compound; space group; method; remark; result
Au4Ag2Cd3; C2/m, No. 12; r²SCAN; doubtful; N(E) within ~0.2 eV of EF 0.267 states/eV per atom
ilmenite-type CuVO3; R-3, No. 148; HSE06; -; atomic volume 10.2 Å^3/atom
Ge3Sc2Se3Te3; R3m, No. 160; TM; -; N(E) within ~0.4 eV of EF 0.209 states/eV per atom
Sc4RuCo2Zn; R-3m, No. 166; PBEsol; -; "N(E) within ~0.2 eV of EF 0.589 states/eV per atom; G_VRH 50.44 GPa; Hill-averaged Young's modulus 133.0 GPa; stiffness matrix element C11 188.6 GPa; stiffness matrix element C12 93.70 GPa; stiffness matrix element C13 83.80 GPa"